r2SCAN meta-GGA predicts that the (0001) facet of Tb2Co2I in P63/mmc (half a layer of I termination above Tb) (remark: 4f moments left out) has a local magnetic moment of the topmost Co atoms of 1.64 μB. r2SCAN+rVV10 predicts that the (11-1) surface of Cu(OH)F in P21/c (ending in F over Cu) has a local magnetic moment of the topmost Cu atoms of 0.69 μB.